| formula | symmetry | case | functional | result | measured |
|---|---|---|---|---|---|
| Al2 Ga1 In1 P2 Sb2 | Pm | - | PBEsol | polycrystalline transverse sound velocity 2.701 km s⁻¹; Debye temperature from elastic wave velocities 304.1 K | - |
| Cl2 F2 Mn1 | P2/c | at a pressure of 4.5 GPa | rVV10 | volume 15.8 Å³ per atom | - |
| Al2 Cd3 Si2 Sr2 Zn1 | C2 | - | HSE06 | ΔEf -0.27 eV/atom | - |
| Al2 Mo3 Ru3 | R32 | - | PET-OMAD-S (machine-learned potential) | shear modulus (VRH average) 96.52 GPa; Young's modulus E in the Hill approximation 254.5 GPa; elastic stiffness c11 349.4 GPa; elastic stiffness c12 171.0 GPa; elastic stiffness c13 174.8 GPa; elastic stiffness c33 360.6 GPa | - |
| A15 Fe | - | (001) biaxial strain, ε = +1.2% | PBEsol | total magnetic moment per atom 2.07 μ_B/atom | unstrained Fe (Im-3m): saturation moment per atom 2.22 μB (bulk) |
| ordered Sn₀.₁₂₅Si₀.₈₇₅ | R3 | (0001) biaxial strain, ε = +4.5% | optPBE-vdW | volume 21.4 Å³ per atom | - |
| α-PtO₂ | P6₃mc | (0001)-plane biaxial strain: +2%, cell clamped out of plane | HSE06+D3(BJ) | theoretical Eg^dir 3.547 eV | - |
| Au4 Bi3 Ca4 Sb1 | P-43m | - | PET-MAD-S 1.6 (machine-learned potential) | polycrystalline transverse sound velocity 1.752 km s⁻¹; Debye temperature from elastic wave velocities 193.5 K | - |